Computed values

PoHgSe2 (space group C2/m), sheet, 4 layers by HSEsol => calculated VBM–CBM gap 1.01 eV
intermetallic VWSn (space group I4/mmm), (101)-oriented surface, 9.4 Å slab by HISS (remark: doubtful: it includes the strain energy of another functional's geometry) => surface energy σ 2.15 J/m2
silver zinc gallium sulfide AgZn₂GaS₄ (space group I4̄2m), (100)-oriented surface, 11.0 Å slab by DFT (r2SCAN) => ionisation energy 6.37 eV
intermetallic Hf₃Pt (space group Pm3̄n) by DFT (PBEsol) => mean density of states in a window of roughly ±0.4 eV centred on EF 1.033 states/eV per atom
barium calcium bismuth oxide Ba₂CaBiO₆ (space group R3̄), cadmium on the calcium site, on 1 of 4 sublattice sites by OFR2 (remark: doubtful: it includes the strain energy of another functional's geometry) => substitutional energy 3.98 eV
PdTeSe (space group P21/m), neutral Se vacancy, 48-atom cell, from the pure elements by PET-OMat-S (machine-learned potential) => defect formation enthalpy ΔHf 0.92 eV
calcium hafnium sulfide CaHf₄S₈ (space group R3̄m), molybdenum on the hafnium site (site 1 of 2), on 1 of 8 sublattice sites by PET-OMat-S (machine-learned potential) => substitutional energy 2.96 eV
InAgSeO₅ (space group C2/c), neutral oxygen vacancy (3-fold site), 32-atom cell, chemical potentials of the pure elements by MACE-MPA-0 (machine-learned potential) => defect formation enthalpy ΔHf 2.71 eV
barium yttrium palladium oxide Ba₂YPdO₆ (space group Fm3̄m), neutral palladium vacancy, 40-atom cell, chemical potentials of the pure elements by DFT (r2SCAN) => defect formation enthalpy ΔHf 9.79 eV
intermetallic Mg₁₄InBi (space group P6̄m2), calcium on the magnesium site (next to 1 Bi, 1 In and 10 Mg), on 1 of 42 sublattice sites by AM05 (remark: doubtful: it includes the strain energy of another functional's geometry) => substitutional energy -0.28 eV
cobalt palladium silicide CoPdSi (space group P4/nmm), (100)-oriented surface, 3.5 Å slab by PBEsol+DMFT => largest paramagnetic-state d-shell local moment at long times 0.789 μ_B, maximum short-time (τ = 0) d-shell moment 1.526 μ_B, mass enhancement factor 2.587
intermetallic MgLa₂Pd₂ (space group P4/mbm), neutral palladium vacancy, 30-atom supercell by DFT (r2SCAN) => average outward breathing displacement of the defect's nearest neighbours 0.024 Å, maximum atomic displacement in the host lattice 0.099 Å
intermetallic GaSnBi (space group I4mm), (110)-oriented surface, 12.2 Å slab by hybrid DFT (HSE06) => WF 4.04 eV
barium magnesium antimonide BaMg₂Sb₂ (space group C2/c), selenium on the antimony site, on 1 of 16 sublattice sites by DFT (PBEsol) => maximum atom-resolved spin moment 0.053 μ_B
magnesium cadmium telluride MgCd₅Te₆ (space group P4̄m2) by optPBE-vdW => calculated largest gap near EF 0.853 eV, calculated energy of the lowest unoccupied state relative to the highest occupied state 0.853 eV
copper sulfate (space group P2₁/m) by r2SCAN+D4 (remark: not the ground state; doubtful) => hole eff. mass (directional harmonic avg.) 2.962 m_0